Computed values

r2SCAN+rVV10 run on CdZn4S5 (I-4, #82) finished: ρ = 4.36 g/cc, formation energy with respect to competing phases = 6 meV per atom, crystal binding energy relative to isolated atoms = 3.26 eV/atom
r2SCAN run on glaserite-type Tl2MoO4 (P-3m1) finished: enthalpy of formation = -1.67 eV/atom